Simulation summary

At the PBEsol on HSE06 geometries level, a substitutional S impurity at the O site in monoclinic ZrO2 (charge state +1, total spin 1/2, O site with CN = 3 (avg. O–Zr 2.09 Å), point group ≈ C1) (remark: this charge is never the stable one) shows a net spin on all the O atoms of 0.46 electrons, a net spin on all the S atoms of 0.49 electrons and a net spin on all the Zr atoms of 0.04 electrons.
According to DD-PBE0 on HSE06 geometries, a substitutional Tc impurity at the Ti site in tetragonal SrTiO3 (space group I4/mcm) (Q = +1, S = 1, ~C1) (remark: some of the distortion may be the host's own) has a net spin on all the O atoms of 0.50 electrons, a net spin on all the Sr atoms of 0.01 electrons, a net spin on all the Tc atoms of 1.41 electrons and a net spin on all the Ti atoms of 0.08 electrons.
At the DD-PBE0 on HSE06 geometries level, vanadium (V, which isn't a vacancy) on Y's site in cubic Y2O3 (space group Ia-3) (charge -1, spin 3/2, on the Y site with 6 O at a mean 2.28 Å, about S6 symmetry) shows a net spin on all the O atoms of 0.21 electrons, a net spin on all the V atoms of 2.77 electrons and a net spin on all the Y atoms of 0.02 electrons.
At the r2SCAN on HSE06 geometries level, a substitutional vanadium impurity at the Ti site in anatase TiO2 (charge -1, spin 1, approx. C2v) shows a net spin on all the O atoms of 0.04 electrons, a net spin on all the Ti atoms of 0.30 electrons and a net spin on all the V atoms of 1.66 electrons.